DFT results

With r²SCAN, we obtain for Er1 Ge1 Li1 in P-62m an imaginary part of the interband dielectric function at 0.5 eV of 13, an imaginary part of the interband dielectric function at 0.75 eV of 7.8, an imaginary part of the interband dielectric function at 1 eV of 9.4, an imaginary part of the interband dielectric function at 1.25 eV of 13, an imaginary part of the interband dielectric function at 1.5 eV of 16 and an imaginary part of the interband dielectric function at 2 eV of 22.
Calculations on Au1 Cu1 Ti4 in P4/mmm with r²SCAN yield an imaginary part of the interband dielectric function at 0.5 eV of 73, an imaginary part of the interband dielectric function at 0.75 eV of 51, an imaginary part of the interband dielectric function at 1 eV of 32, an imaginary part of the interband dielectric function at 1.25 eV of 34, an imaginary part of the interband dielectric function at 1.5 eV of 33 and an imaginary part of the interband dielectric function at 2 eV of 28.
With r²SCAN, we obtain for Cu2 Sc3 in P4/mbm an imaginary part of the interband dielectric function at 0.5 eV of 93, an imaginary part of the interband dielectric function at 0.75 eV of 61, an imaginary part of the interband dielectric function at 1 eV of 47, an imaginary part of the interband dielectric function at 1.25 eV of 30, an imaginary part of the interband dielectric function at 1.5 eV of 18 and an imaginary part of the interband dielectric function at 2 eV of 9.7.
Calculations on B1 Mg1 in R-3m with r²SCAN yield an imaginary part of the interband dielectric function at 0.5 eV of 21, an imaginary part of the interband dielectric function at 0.75 eV of 28, an imaginary part of the interband dielectric function at 1 eV of 43, an imaginary part of the interband dielectric function at 1.25 eV of 39, an imaginary part of the interband dielectric function at 1.5 eV of 16 and an imaginary part of the interband dielectric function at 2 eV of 6.6.
Calculations on La2 N5 Nb1 Ta1 in Cmc21 with r²SCAN yield an imaginary part of the interband dielectric function at 3 eV of 5.8 and an imaginary part of the interband dielectric function at 5 eV of 7.3.
Calculations on ordered SnTe0.75Se0.25 in Cmmm with r²SCAN+rVV10 yield an imaginary part of the interband dielectric function at 3 eV of 16 and an imaginary part of the interband dielectric function at 5 eV of 2.5.
With r²SCAN, we obtain for Ca2Pd4AlGe3 in P-4m2 an imaginary part of the interband dielectric function at 3 eV of 4.6 and an imaginary part of the interband dielectric function at 5 eV of 6.3.
With r²SCAN, we obtain for Fe3 Ru1 Y2 in P63/mmc an imaginary part of the interband dielectric function at 3 eV of 16 and an imaginary part of the interband dielectric function at 5 eV of 5.7.
With r²SCAN, we obtain for C2 Ga1 Ge1 Nb4 in P-6m2 an imaginary part of the interband dielectric function at 0.5 eV of 37, an imaginary part of the interband dielectric function at 0.75 eV of 49, an imaginary part of the interband dielectric function at 1 eV of 45, an imaginary part of the interband dielectric function at 1.25 eV of 31, an imaginary part of the interband dielectric function at 1.5 eV of 21 and an imaginary part of the interband dielectric function at 2 eV of 18.
With r²SCAN, we obtain for Ba2PdGa3Sn4 in P-4m2 an imaginary part of the interband dielectric function at 0.5 eV of 71, an imaginary part of the interband dielectric function at 0.75 eV of 42, an imaginary part of the interband dielectric function at 1 eV of 33, an imaginary part of the interband dielectric function at 1.25 eV of 26, an imaginary part of the interband dielectric function at 1.5 eV of 23 and an imaginary part of the interband dielectric function at 2 eV of 19.
Calculations on Ag2 Au6 Sn1 in C2/m with r²SCAN yield an imaginary part of the interband dielectric function at 3 eV of 7.7 and an imaginary part of the interband dielectric function at 5 eV of 4.7.
With r²SCAN, we obtain for Ga1 Ir1 Ru1 Ta1 in I-4m2 an imaginary part of the interband dielectric function at 0.5 eV of 2.2, an imaginary part of the interband dielectric function at 0.75 eV of 2.2, an imaginary part of the interband dielectric function at 1 eV of 3.5, an imaginary part of the interband dielectric function at 1.25 eV of 6.6, an imaginary part of the interband dielectric function at 1.5 eV of 10 and an imaginary part of the interband dielectric function at 2 eV of 20.